Calculated properties

## WIr$_5$ (space group #65)
HSE results
ΔE$_f$: -0.29 eV/atom

## Sn₃AuN (space group Pm-3m)
GGA-PBEsol results
ΔE$_f$: 0.40 eV/atom

## YFBr$_2$ (space group #194)
LDA results
ΔE$_f$: -2.99 eV/atom

## Ga$_3$P$_3$Te$_4$Se$_2$ (space group #2)
LDA results
mean atomic volume: 22.2 Å^3/atom

## α-SnS (space group Pnma), at 3 GPa
r²SCAN results
θ$_D$^el: 256.5 K
experimental value: SnS (orthorhombic, Pnma) at ambient pressure: Debye temperature 270 K (80 K)

## SbS$_2$ (space group #5)
PET-OMat-S+D3(BJ) (machine-learned potential) results
mean atomic volume: 22.7 Å^3/atom

## Sr$_2$AgCu (space group #160)
LDA results
N(E) within ~0.2 eV of E$_F$: 0.601 states/eV per atom

## LuCuO$_2$ (space group #166)
MACE-MPA-0 (machine-learned potential) results
VRH shear modulus G: 42.57 GPa
VRH Young's modulus: 115.1 GPa
elastic stiffness coefficient c$_{11}$: 198.0 GPa
elastic stiffness coefficient c$_{12}$: 71.84 GPa
elastic stiffness coefficient c$_{13}$: 92.81 GPa
elastic stiffness coefficient c$_{33}$: 280.9 GPa